## monoclinic K3GdV2O8 [P21/m, #11]
DFT-r2SCAN results
mean electron effective mass: 10.00 m_e

## orthorhombic indium oxide [Pnma, #62]
DFT-r2SCAN results
mean electron effective mass: 0.15 m_e
observed: In2O3 (Ia-3): electron mass 0.3 m_e (density-of-states)